antiparallel WSe2/MoSe2 van der Waals bilayer with stacking sequence AbA/CbC (bottom layer first), site labels in bottom-up order, uppercase anions, strained to be commensurate, applied vertical displacement field given as D/ε0, D > 0 upward, clamped-ion approximation; rev-vdW-DF2 (remark: not checked against measurements); calculated bandgap (applied E-field = -2 V/nm): 1.148 eV; calculated bandgap (applied E-field = -1 V/nm): 1.228 eV; calculated bandgap (applied E-field = -0.4 V/nm): 1.273 eV; calculated bandgap (applied E-field = 0 V/nm): 1.301 eV; calculated bandgap (applied E-field = 0.4 V/nm): 1.313 eV; calculated bandgap (applied E-field = 1 V/nm): 1.326 eV
α-In2Se3-type monolayer of In2S3 in its polar form, the polar form is taken with its fourfold metal below and sixfold above, in an applied vertical field D/ε0, positive upward, atoms held fixed; HSE06 on r2SCAN+rVV10 geometries (remark: not checked against measurements); calculated bandgap (applied E-field = -2 V/nm): 2.180 eV; calculated bandgap (applied E-field = 0 V/nm): 2.081 eV; calculated bandgap (applied E-field = 2 V/nm): 1.977 eV
AbA-BcB-AbA-stacked 3-layer MoSe2, sites labeled bottom to top, uppercase for anions, external vertical electric field D/ε0, upward taken as positive, frozen geometry; HSE06 on r2SCAN+rVV10 geometries (remark: not checked against measurements); calculated bandgap (applied E-field = -2 V/nm): 1.394 eV; calculated bandgap (applied E-field = 0 V/nm): 1.625 eV; calculated bandgap (applied E-field = 2 V/nm): 1.394 eV
4-layer WSe2 slab with the stacking sequence AbA BcB AbA BcB, sites labeled bottom to top, uppercase for anions, external vertical electric field D/ε0, upward taken as positive, frozen geometry; rev-vdW-DF2 (remark: not checked against measurements); calculated bandgap (applied E-field = -2 V/nm): 0.910 eV; calculated bandgap (applied E-field = -1 V/nm): 1.039 eV; calculated bandgap (applied E-field = -0.4 V/nm): 1.087 eV; calculated bandgap (applied E-field = 0 V/nm): 1.100 eV; calculated bandgap (applied E-field = 0.4 V/nm): 1.093 eV; calculated bandgap (applied E-field = 1 V/nm): 1.045 eV
4-layer MoS2 slab with the stacking sequence AbA BcB AbA BcB, sites labeled bottom to top, uppercase for anions, external vertical electric field D/ε0, upward taken as positive, frozen geometry; HSE06 on r2SCAN+rVV10 geometries (remark: not checked against measurements); calculated bandgap (applied E-field = -2 V/nm): 1.127 eV; calculated bandgap (applied E-field = 0 V/nm): 1.532 eV; calculated bandgap (applied E-field = 2 V/nm): 1.081 eV
an antiparallel bilayer of PtS2 in AbC AcB stacking, sites lettered from the bottom, anions in capitals, in an applied vertical field D/ε0, positive upward, atoms held fixed; r2SCAN+rVV10 (remark: not checked against measurements); calculated bandgap (applied E-field = -2 V/nm): 1.322 eV; calculated bandgap (applied E-field = -1 V/nm): 1.342 eV; calculated bandgap (applied E-field = -0.4 V/nm): 1.351 eV; calculated bandgap (applied E-field = 0 V/nm): 1.356 eV; calculated bandgap (applied E-field = 0.4 V/nm): 1.359 eV; calculated bandgap (applied E-field = 1 V/nm): 1.361 eV